DFT results

At the PBEsol+D3(BJ) level, the barium calcium copper oxide BaCaCu4O6 in P2_1/m, No. 11 (remark: doubtful: it includes the strain energy of another functional's geometry) shows a formation enthalpy of -1.34 eV atom⁻¹.

At the DFT (PBEsol) level, Pt3Pb3STe5 in Cm shows a formation enthalpy of -0.20 eV atom⁻¹.

According to hybrid DFT (HSE06), In4NP2Sb in P3m1 (P3m1 order with 10% unlike pairs) (remark: doubtful: it includes the strain energy of another functional's geometry) has a formation enthalpy of 0.00 eV atom⁻¹.

At the DFT (PBEsol) level, the Nb-W-Mo-Rh compound NbWMo2Rh2 in Imm2, No. 44 shows a formation enthalpy of 0.04 eV atom⁻¹.

According to DFT (PBEsol), lead metatantalate in P-31m, No. 162 has a formation enthalpy of -2.58 eV atom⁻¹.

At the r2SCAN+rVV10 level, the Ta-W-Co compound Ta5WCo4 in P4/mmm, No. 123 shows a formation enthalpy of 0.02 eV atom⁻¹.

At the DFT (r2SCAN) level, the Ti-Mo-Rh compound Ti4MoRh3 in P4/mmm, No. 123 shows a formation enthalpy of -0.69 eV atom⁻¹.

According to DFT (PBEsol), the Fe-Sn compound Fe2Sn in P-3m1, No. 164 has a formation enthalpy of 0.12 eV atom⁻¹.